Computed values

cubic diamond (carbon), vanadium on a lattice site, charge +1, V relaxed off the site, no free-carrier scattering, 1e20 defects/cm³
functional: HSE06 (partly with r2SCAN force constants) + T-matrix and Boltzmann transport
remark: the same calculation in r2SCAN missed its lab check on dopants that give free carriers; from a small supercell, whose images affect the defect strongly
lattice thermal conductivity at 300 K (free paths limited by boundaries to 20 nm): 60.4 W/(m K)
lattice thermal conductivity at 300 K (free paths limited by boundaries to 100 nm): 151 W/(m K)
lattice thermal conductivity at 300 K (free paths limited by boundaries to 1000 nm): 285 W/(m K)

free pair of neutral manganese and zirconium atoms, lowest electronic state found, head-on collision, by centre-of-mass energy
functional: scalar-relativistic LDA
remark: not checked against measurements
distance of closest approach (at 1000 eV): 0.584 Å
distance of closest approach (at 3000 eV): 0.4052 Å

Si(100)-(2×1), with one H on each dimer atom versus amorphous SiO2 with 4.1 OH per nm², initial uptake of tricarbonyl(trimethylenemethane)ruthenium after the inhibitor butylphosphonic acid (100 Pa; a full layer wherever it stays), precursor at 10 Pa
functional: transition-state theory on optB88-vdW//r2SCAN+rVV10 (no better than guessing on published processes)
remark: r2SCAN+rVV10 missed its lab check on sticking probabilities; first steps on ideal surfaces, not a film's selectivity; one patch of a glass that a learned potential made; the reference surface relaxed to a lower form; the slab has a lower form; this approach missed its lab check on selectivity; uptake on H-terminated Si is rough; uptake on SiO2 may be too high
log10 of the uptake rate on H-terminated Si over that on SiO2 (150 °C): -42.6
log10 of the uptake rate on H-terminated Si over that on SiO2 (250 °C): -34.0
log10 of the uptake rate on H-terminated Si over that on SiO2 (350 °C): -28.1

ordered Hf$_{0.5}$Zr$_{0.5}$O$_{2}$ in Pc, no. 7, Al–F complex (Al$_\text{Zr}$–F$_\text{O}$), polar orthorhombic phase, Hf and Zr in alternate (001) planes, charge 0, on the O site with 2 Zr at 2.04 to 2.16 Å and 1 Hf at 2.13 Å, atom: Hf with 6 O at 2.01 to 2.19 Å and 1 F at 2.39 Å, 2.4 Å from the defect
functional: r2SCAN ΔSCF
remark: such values missed their lab check, which had only other elements; the frozen core may make Hf's shifts 10 to 20% too large
core-level Hf 4f binding-energy shift (relative to the perfect crystal): 0.24 eV
initial-state part of the Hf 4f shift (relative to the perfect crystal): 0.22 eV
final-state (screening) part of the Hf 4f shift (relative to the perfect crystal): 0.02 eV

IGZO in P2/m, no. 10, Mg–O complex (Mg$_\text{Zn}$–O$_\text{i}$), Ga and Zn ordered in rows, charge -2, atom: Mg with 6 O at 2.00 to 2.22 Å, part of the defect
functional: HSE06 ΔSCF on r2SCAN geometries
remark: such values missed their lab check, which had only other elements; the frozen core may make Mg's shifts 10 to 20% too large
core-level Mg 2p binding-energy shift (relative to Mg on Zn's site at charge 0): -0.86 eV

amorphous SiO$_{2}$ with 4.1 F atoms/nm², surface Si atom (bonded to F and 3 O, and to N of the adsorbate; 1.4 Å below the adsorbate-free surface's top heavy atom) beside intact adsorbed pyridine, coverage 0.69 per nm²
functional: PBEsol ΔSCF on r2SCAN+rVV10 geometries
remark: its lab check passed, but had no case like this; one small patch, and a learned potential made the glass; the surface is metastable, as it has a lower form
core-level Si 2p3/2 binding energy (from the vacuum level of the adsorbate-free surface, calibrated to one measured line): 109.17 eV
core-level Si 2p3/2 binding-energy shift (relative to the substrate's own line): -0.08 eV

Si0.5Ge0.5(100)-(2×1), with one H on each dimer atom, O atom (in C7H7O; bonded to C, and to Si of the surface) of reacted benzaldehyde (turned into C7H7O (with H from the slab, on Si)), coverage 0.82 per nm²
functional: HSE06 ΔSCF on r2SCAN+rVV10 geometries
remark: not checked against measurements; one random arrangement of the alloy; other products may be lower
core-level O 1s binding-energy shift (relative to O bonded to C in gaseous benzaldehyde): -1.05 eV

added oxygen atom in amorphous WSi$_{2}$, in one cell, at the most stable site, with nearby atoms Si 1.76, Si 1.77, Si 1.77 Å away
functional: r²SCAN
remark: a learned potential made the glass
Bader charge of O: -1.74 e
rough partial volume of O: 2.5 Å³
largest displacement of a host atom (one of W): 0.21 Å

non-polar orthorhombic (Pbcn) HfO2 with Al on 6.25% of the cation sites and compensating vacancies on 1.56% of the O sites, clamped to the polar phase's (111) plane at +1% biaxial strain, in its own lowest orientation, one quasi-random Hf30Al2O63 cell
functional: r²SCAN
remark: not checked against measurements
energy relative to the polar Pca21 film: 18.4 meV per formula unit

disordered fcc Cu$_{0.833}$Ga$_{0.167}$ alloy
functional: r²SCAN
lattice constant a: 3.632 Å
mean Cu-Cu bond length: 2.563 Å
mean Cu-Ga bond length: 2.568 Å
mean Ga-Ga bond length: 2.724 Å

Σ5 (210)[001] symmetric tilt grain boundary of Cu3Au-type Al$_{3}$Sc with substitutional Ag on Al sites, 2.68 solute atoms per nm²
functional: r²SCAN
shortest Ag-Al distance: 2.52 Å
shortest Ag-Sc distance: 3.14 Å
expansion normal to the boundary, relative to the clean one: -0.07 Å

MgO in Fm-3m, Ba on Mg's site, with the pure elements as reservoirs
functional: rev-vdW-DF2 with HSE06 band edges
remark: not converged with the cell's size; not checked against measurements
formation energy with Fermi level in mid gap: 5.70 eV
most stable charge with Fermi level in mid gap: 0.00 e